Calculated properties

amorphous indium gallium zinc oxide with an atomic ratio of In:Ga:Zn = 3:1:2, Zn atom (neighbours O at 1.96, 1.97 and 1.99 Å; H at 1.70 Å; nearest metal Ga at 2.98 Å; 1.7 Å from the defect) at an O vacancy holding two H (charge +2; as one H on metal and a hydroxyl; the missing O was bonded to 1 In, 1 Ga and 2 Zn; nearest metals Zn at 1.7 Å, Ga at 2.0 Å, Zn at 2.1 Å, In at 3.0 Å and Ga at 3.4 Å)
functional: HSE06 on r2SCAN geometries
remark: such values missed their lab check; a learned potential made the glass; includes a lasting rearrangement of the glass
⁶⁷Zn quadrupolar coupling constant C_Q: -5.6 MHz
EFG asymmetry parameter η: 0.62

low-density a-InGaZnO4 (ρ = 5.24 g/cm³), Zn atom (bonded to 4 O; 2.14 Å from the defect) at an O vacancy (charge +2; the missing O was bonded to 1 In, 1 Ga and 1 Zn; nearest metals In at 1.8 Å, Zn at 2.1 Å, Ga at 2.5 Å, Zn at 2.8 Å and Zn at 3.1 Å)
functional: LAK on r2SCAN geometries
remark: such values missed their lab check; a learned potential made the glass; includes a lasting rearrangement of the glass
⁶⁷Zn quadrupolar coupling constant C_Q: 37.3 MHz

amorphous indium gallium zinc oxide with an atomic ratio of In:Ga:Zn = 4:2:3, Zn atom (neighbours O at 1.84, 1.91, 2.02 and 2.18 Å; nearest metal In at 2.98 Å; 3.22 Å from the defect) at interstitial H (charge +1; as a hydroxyl; nearest metals In at 2.7 Å, Ga at 2.7 Å, In at 2.8 Å, In at 2.8 Å and Ga at 3.2 Å)
functional: LAK on r2SCAN geometries
remark: such values missed their lab check; a learned potential made the glass
⁶⁷Zn quadrupolar coupling constant C_Q: -33.6 MHz
EFG asymmetry parameter η: 0.60

amorphous indium gallium zinc oxide with an atomic ratio of In:Ga:Zn = 1:2:1, Zn atom (bonded to 4 O at 1.93 to 2.04 Å), melt-quench model no. 1, without defects
functional: r2SCAN with semicore states
remark: such values missed their lab check; a learned potential made the glass
⁶⁷Zn quadrupolar coupling constant C_Q: 35.2 MHz

a-Ga-Zn-O (cation ratio Ga:Zn = 1:5), Zn atom (bonded to 4 O; 3.53 Å from the defect) at an O vacancy holding two H (charge 0; as two H on metals; the missing O was bonded to 2 Ga and 1 Zn; nearest metals Ga at 1.7 Å, Zn at 1.9 Å, Ga at 2.9 Å, Zn at 3.4 Å and Zn at 3.6 Å)
functional: HSE06 on r2SCAN geometries
remark: such values missed their lab check; a learned potential made the glass; includes a lasting rearrangement of the glass
⁶⁷Zn quadrupolar coupling constant C_Q: -30.4 MHz

amorphous indium gallium zinc oxide with an atomic ratio of In:Ga:Zn = 2:1:1, Zn atom (bonded to 4 O; 2.72 Å from the defect) at an O vacancy holding one H (charge -1; as H on metal; the missing O was bonded to 2 In and 1 Ga; nearest metals In at 1.9 Å, Ga at 2.1 Å, In at 2.3 Å, Zn at 2.7 Å and Zn at 3.2 Å)
functional: HSE06 on r2SCAN geometries
remark: such values missed their lab check; a learned potential made the glass; it may ionize in a larger cell; metals trap two of the electrons, and in HSE06 such forms are almost never as stable as charge +1
⁶⁷Zn quadrupolar coupling constant C_Q: -24.5 MHz

a-In-Zn-O (cation ratio In:Zn = 1:2), Zn atom (bonded to 4 O; 2.72 Å from the defect) at interstitial H (charge +1; as a hydroxyl; nearest metals Zn at 2.4 Å, Zn at 2.6 Å, Zn at 2.6 Å, Zn at 2.6 Å and Zn at 2.7 Å)
functional: r2SCAN meta-GGA
remark: such values missed their lab check; a learned potential made the glass; the structure isn't a minimum in HSE06
⁶⁷Zn quadrupolar coupling constant C_Q: -19.3 MHz
EFG asymmetry parameter η: 0.39

amorphous In-Zn oxide (In:Zn = 1:3), Zn atom (bonded to 4 O and 1 H; to 5 O without the defect; 1.73 Å from the defect) at an O vacancy holding two H (charge +2; as one H on metal and a hydroxyl; the missing O was bonded to 2 In and 2 Zn; nearest metals Zn at 1.8 Å, Zn at 2.3 Å, In at 2.5 Å, In at 2.6 Å and Zn at 2.8 Å)
functional: LAK on r2SCAN geometries
remark: such values missed their lab check; a learned potential made the glass
⁶⁷Zn quadrupolar coupling constant C_Q: 15.3 MHz

amorphous In-Ga-Zn oxide (In:Ga:Zn = 1:1:2), Zn atom (neighbours O at 1.92, 1.93 and 2.04 Å; H at 1.70 Å; nearest metal Zn at 2.94 Å; 1.7 Å from the defect) at an O vacancy holding two H (charge 0; as two H on metals; the missing O was bonded to 2 In and 2 Zn; nearest metals Zn at 2.1 Å, Zn at 2.2 Å, In at 2.2 Å, In at 2.5 Å and Zn at 3.5 Å)
functional: r2SCAN meta-GGA
remark: such values missed their lab check; a learned potential made the glass
⁶⁷Zn quadrupolar coupling constant C_Q: 14.5 MHz
EFG asymmetry parameter η: 0.57